| crystal | space group | theory | density [g/cm³] | energy above competing phases [meV/atom] | cohesive energy [eV/atom] | states at Fermi level [per eV per atom] |
|---|---|---|---|---|---|---|
| Ti3HgN | Pm-3m | r²SCAN | 8.26 | -35 | 4.83 | 0.59 |